HSE06 predicts that a Be-vacancy complex (BeC–VC) in cubic C [No. 227] (charge -1, spin 1/2, about Cs symmetry, nucleus: C with 4 C at 1.54 to 1.55 Å, 2.45 Å from the atom with the most spin) has an isotropic ¹³C hyperfine coupling constant of 26.6 MHz, a ¹³C anisotropic hyperfine parameter b (A∥ = a + 2b) of 3.95 MHz, a Voronoi spin population of the atom of 0.030 electrons, a s contribution to the site's PAW-sphere spin magnetisation of 0.004 electrons and a spin-up minus spin-down p occupation in the atom's PAW sphere of 0.019 electrons.

r²SCAN with semicore states gives an In atom (bonded to 6 O at 2.09 to 2.50 Å) in amorphous In-Ga-Zn oxide (In:Ga:Zn = 3:1:1) (defect-free, quenched sample 8) (remark: such values missed their lab check, which had only other elements; a learned potential made the glass) a nuclear quadrupole interaction constant C_Q(¹¹⁵In) of -258 MHz.

PBEsol ΔSCF on r²SCAN geometries gives the Cl–N complex (ClSe–NSe) in zinc blende ZnSe [No. 216] (charge 0, atom: N with 4 Zn at 1.92 to 1.99 Å, part of the defect) (remark: such values missed their lab check) a N 1s BE shift referenced to the nitrogen-on-selenium defect with charge -1 of 0.40 eV.

r²SCAN on HSE06 geometries predicts that Ga on Zr's site in monoclinic ZrO2 [P21/c] (charge +1, spin 1, about C1 symmetry, nucleus: O with 1 Ga at 1.98 Å and 3 Zr at 2.24 to 2.41 Å, 2.86 Å from the atom with the most spin) (remark: a lower, rearranged state exists) has an eQV_zz/h at the ¹⁷O nucleus of -2.66 MHz and a Voronoi spin population of the atom of 0.064 electrons.